Calculated properties

compound	space group	functional	result
AcRuIrGe₂	I4̄m2	r²SCAN	Ir 5d PDOS per atom integrated over occupied states 8.0; EF-referenced center of mass of the occupied Ir 5d partial DOS -3.26 eV; Ge 4s PDOS per atom integrated over occupied states 1.3; EF-referenced center of mass of the occupied Ge 4s partial DOS -9.54 eV; Ge 4p PDOS per atom integrated over occupied states 2.7; EF-referenced center of mass of the occupied Ge 4p partial DOS -3.86 eV
Na₂UNpN₄	P2/m	r²SCAN	U 6d PDOS per atom integrated over occupied states 1.9; barycentre of the filled part of the U 6d band referenced to the valence band edge Ev -3.81 eV; U 5f PDOS per atom integrated over occupied states 2.6; barycentre of the filled part of the U 5f band referenced to the valence band edge Ev -2.13 eV; Np 6d PDOS per atom integrated over occupied states 1.7; barycentre of the filled part of the Np 6d band referenced to the valence band edge Ev -3.62 eV
VNiPd₆	P4/mmm	r²SCAN	V 3d PDOS per atom integrated over occupied states 3.6; EF-referenced center of mass of the occupied V 3d partial DOS -2.08 eV; Ni 3d PDOS per atom integrated over occupied states 8.6; EF-referenced center of mass of the occupied Ni 3d partial DOS -2.41 eV; Pd 4d PDOS per atom integrated over occupied states 9.3; EF-referenced center of mass of the occupied Pd 4d partial DOS -2.96 eV
Zr₂MnFe₃	P6₃/mmc	r²SCAN	Zr 4d PDOS per atom integrated over occupied states 3.2; EF-referenced center of mass of the occupied Zr 4d partial DOS -2.03 eV; Mn 3d PDOS per atom integrated over occupied states 5.8; EF-referenced center of mass of the occupied Mn 3d partial DOS -2.08 eV; Fe 3d PDOS per atom integrated over occupied states 6.8; EF-referenced center of mass of the occupied Fe 3d partial DOS -2.25 eV
La₁₂Ga₉Ge₁₁	Amm2	r²SCAN	Ga 4p PDOS per atom integrated over occupied states 1.9; EF-referenced center of mass of the occupied Ga 4p partial DOS -2.64 eV; Ge 4s PDOS per atom integrated over occupied states 1.3; EF-referenced center of mass of the occupied Ge 4s partial DOS -8.18 eV; Ge 4p PDOS per atom integrated over occupied states 2.7; EF-referenced center of mass of the occupied Ge 4p partial DOS -2.54 eV
Sc2SbN	P4/nmm	r²SCAN	Sc 3d PDOS per atom integrated over occupied states 1.6; EF-referenced center of mass of the occupied Sc 3d partial DOS -3.11 eV; Sb 5s PDOS per atom integrated over occupied states 1.6; EF-referenced center of mass of the occupied Sb 5s partial DOS -9.49 eV; Sb 5p PDOS per atom integrated over occupied states 4.0; EF-referenced center of mass of the occupied Sb 5p partial DOS -2.57 eV
Y₂RuSnSi	C2/m	r²SCAN	Y 4d PDOS per atom integrated over occupied states 2.1; EF-referenced center of mass of the occupied Y 4d partial DOS -2.20 eV; Ru 4d PDOS per atom integrated over occupied states 7.5; EF-referenced center of mass of the occupied Ru 4d partial DOS -2.34 eV; Sn 5s PDOS per atom integrated over occupied states 1.3; EF-referenced center of mass of the occupied Sn 5s partial DOS -7.78 eV
BaRh(PO4)2	C2/m	r²SCAN	O 2p PDOS per atom integrated over occupied states 5.0; EF-referenced center of mass of the occupied O 2p partial DOS -3.82 eV